Task: estimate the optB88-vdW//rev-vdW-DF2 result for the reaction Ni(acac)2(g) + 16 O3(g) → Ni(s) + 10 CO2(g) + 7 H2(g) + 16 O2(g) (acac: acetylacetonate) (remark: this method missed its lab check, putting depositions too far uphill).
Answer: electronic reaction energy -52.05 eV, reaction free energy with each gas at 1 bar (200 °C) -63.38 eV, reaction free energy with each gas at 1 bar (300 °C) -65.51 eV and reaction free energy with each gas at 1 bar (400 °C) -67.62 eV

Q: What does DD-r2SCAN give for Mg at the Al position in rhombohedral perovskite lanthanum aluminum oxide (net spin 2 μB at charge +1 and 1 μB at charge 0) (remark: from an extrapolated curve; such barriers missed their lab check, and real ones can be far lower)?
A: The classical capture barrier from the configuration-coordinate curves (hole capture at charge 0) is 0.02 eV and the Marcus capture barrier (hole capture at charge 0) is 0.06 eV.

Q: What does DFT-PBEsol give for the band of the antisymmetric deformation of SnH3 bonded to Ge (2 modes per cell) at the reacting site after the step SnH4(g) → SnH3* + H* (at neighbouring atoms of two dimers in one row (bare Ge and bare Ge)) on clean Si(001)-2×1 (2.4 nm² cell) (remark: not checked against measurements; the product may have lower forms)?
A: The infrared intensity (per cell, field normal to the surface) is 1.0 km/mol.

Q: What does DFT-r2SCAN give for Ni at the Ti position in anatase titania (#141)?
A: The local moment on the Ni atom (charge +4, in its PAW sphere) is 1.43 μB.

Task: estimate the r2SCAN on r2SCAN+rVV10 geometries result for an N atom (in NH; bonded to H, and to O of the surface; donating an H bond to O) of reacted atomic N (turned into NH (with H from the slab, on O)) on hydroxylated α-Al$_2$O$_3$(0001) slab carrying 15.3 bridging OH groups per square nanometer of surface (coverage 0.73 per nm²) (remark: other products may be lower).
Answer: Bader charge of N (ground state) -0.29 e and local spin moment of N (ground state) 0.53 μB

Task: estimate the DFT-r2SCAN result for Mo_Si at the Si core of the Frank partial bounding an intrinsic stacking fault in silicon carbide (#186) (4H polytype, Burgers vector 1/4[0001], line along ⟨11-20⟩, fault plane (0001), lowest core structure found, one defect per 12.3 Å of line) (remark: not checked against measurements).
Answer: transition level above the bulk valence band (+1/0, at the core) 0.96 eV, transition level above the bulk valence band (+2/+1, in the bulk) 0.33 eV and transition level above the bulk valence band (+1/0, in the bulk) 0.88 eV

Task: estimate the collision-limit rate theory on ωB97M-V//ωB97X-D3(BJ) result for the protolytic elimination of HI from HfH$_3$I + H$_2$ to form HfH$_4$ in the gas phase (remark: this method missed its lab check on rates; no saddle was found, and the real rate may be far lower).
Answer: log10 of an upper bound on the reaction probability per collision (100 °C, high-pressure limit) -26.3, log10 of an upper bound on the reaction probability per collision (200 °C, high-pressure limit) -20.9, log10 of an upper bound on the reaction probability per collision (300 °C, high-pressure limit) -17.3 and log10 of an upper bound on the reaction probability per collision (400 °C, high-pressure limit) -14.9

Q: What does B2GP-PLYP-D3(BJ)//ωB97X-D3(BJ) give for the gas-phase ion-pair formation e⁻ + TiCl3(SMe) → TiCl3⁻ + SMe⁺ (rearranged) + e⁻ (remark: not checked against measurements)?
A: The thermochemical threshold energy at 0 K is 8.85 eV.